monoclinic ZrMo2O8 (C2/m), +0.8% strain applied along the [001] axis by TASK → hole mass (harmonic mean over directions) 2.491 m_e
tetragonal ZrNbCoSi2 (I-4m2) by DFT (r2SCAN) → transverse speed of sound in a polycrystal 3.159 km/s, elastic Debye temperature 419.1 K
monoclinic TaMnSe5 (P2_1/m), -0.75% strain applied along the [010] axis by r²SCAN+rVV10 (remark: not the ground state) → net moment 0.55 μB per atom
orthorhombic C2H6ISb (Pbca) by LMBJ → calculated smallest direct gap 3.177 eV